Computed values

r²SCAN run on CsBrF4 (Immm) finished: Fröhlich electron-phonon coupling parameter for holes = 13.8, mean LO phonon frequency ω_LO = 28 meV
r²SCAN+rVV10 and r²SCAN run on BaSr2CaS4 (P2/m) finished: Fröhlich electron-phonon coupling parameter for holes = 2.62, hole polaron binding energy = 95 meV, polaron-renormalized hole effective mass = 1.4 mₑ, mean LO phonon frequency ω_LO = 35 meV
r²SCAN run on BiTeO3F (Pca21, orthorhombic) finished: Fröhlich electron-phonon coupling parameter for holes = 7.00, mean LO phonon frequency ω_LO = 43 meV
r²SCAN+rVV10 and r²SCAN run on BaCa5Te6 (C2/m) finished: Fröhlich electron-phonon coupling parameter for holes = 1.41, hole polaron binding energy = 35 meV, polaron-renormalized hole effective mass = 0.66 mₑ, mean LO phonon frequency ω_LO = 25 meV